formula & symmetry & case & functional & remark & result \\
\hline
3C-silicon carbide & F-43m & Fe$_\text{C}$, off-site Fe (Fe_i-vacancy-like), q = +1, total spin moment 1 μ$_{B}$ & HSE & from a small supercell, whose images affect the defect strongly & 3rd shortest Fe–C distance, counting neighbors of Fe and of its unrelaxed position 2.30 angstrom; stretching constant k(Fe–C) for the 3rd nearest C among atoms neighboring Fe or its starting site 2.2 eV/Å²; d(Fe–Si) for the 4th closest Si atom among the neighbours of Fe and of its initial site 2.88 angstrom; Fe–Si stretching force constant for the 4th nearest Si among the neighbors of Fe and of its initial site -2.6 eV/Å² \\
C & Fd-3m & interstitial Fe, charge -1, 1 unpaired electron & HSE & rough, as its spin state depends on the k-points & shortest Fe–C interatomic distance 1.68 angstrom; radial force constant of the shortest Fe–C pair 36.5 eV/Å²; Fe–C distance (2nd to 3rd nearest C atoms) 1.80 angstrom; radial force constant k$_{r}$ between Fe and each of the 2nd to 3rd closest neighbouring C atoms 21.3 eV/Å²; distance from Fe to each of its 4th through 6th closest C neighbors 1.81 angstrom; bond-stretching force constant k between Fe and its 4th through 6th closest C atoms 23.1 eV/Å² \\